First-principles data

Task: estimate the r2SCAN result for GeCSi6 [Cm, No. 8] (-1.2% biaxial strain parallel to (100)).
Answer: N(E) within ~0.2 eV of E_F 0.077 states/eV per atom, energy difference ΔE with respect to the unstrained lattice 3.820 meV atom⁻¹ and mean in-plane stress (negative in compression) -2.811 GPa

Q: What does PBEsol give for CrSb2 [Pnn2, No. 34] (uniaxially strained by -1.2% along [010])?
A: The a-axis length is 5.977 Å, the b lattice parameter is 6.719 Å, the lattice parameter c is 3.254 Å, the mass per unit volume is 7.511 g cm⁻³, the average nearest-neighbor distance ⟨d_NN⟩ is 2.648 Å and the shortest Cr–neighbor distance in the first coordination shell is 2.648 Å.
When unstrained CrSb2 (loellingite, Pnnm) is measured, the density is 7.24 g/cm³.

Task: estimate the GW (G0W0@PBE) result for SnSiO4 [I4_1/a, No. 88].
Answer: calculated lowest direct band-gap energy E_dir 3.770 eV

Task: estimate the GFN1-xTB (tight binding) result for GeTi3O8 [P312].
Answer: minimum optical phonon frequency ω_min at the Γ point (imaginary modes negative) -33.85 cm-1

Q: What does PBE give for HfFeSn [Pnma, No. 62]?
A: The a-axis length is 6.691 Å, the b lattice parameter is 4.410 Å and the lattice parameter c is 7.348 Å.

Task: estimate the AM05 result for Fe4GeSi3 [R3] (+3% biaxial strain in the (0001) plane).
Answer: Fermi-level density of states 1.056 states/eV per atom, spin polarization ratio near the Fermi energy -37.36 % and maximum local spin moment 0.968 μ_B

Q: What does PBEsol give for Al3GaN4 [Pm-3m, No. 221] (+0.75% biaxial strain parallel to (001))?
A: The mean atomic volume is 8.7 Å³ per atom.

Task: estimate the PBE result for MnB2 [P6/mmm] (remark: not the ground state).
Answer: N(E) within ~0.2 eV of E_F 0.319 states/eV per atom, ⟨v_F⟩ 4.769 10⁵ m/s, spin polarization ratio near the Fermi energy 0.79 %, G_VRH 173.9 GPa, Young's modulus E in the Hill approximation 427.7 GPa and elastic stiffness constant C11 616.1 GPa